Simulation summary

Task: estimate the r2SCAN result for Pd/Si-terminated Fe2P-type Pd2Si(0001) with one adsorbed O atom per cell (cut with its top layer 1.75 Å above the next (Pd/Si) layer, termination variant 1, 145 Å² surface cell).
Answer: mean Pd-O bond length at the interface with the substrate, added-atom bonds only 2.30 Å and mean Si-O bond length at the interface with the substrate, added-atom bonds only 1.58 Å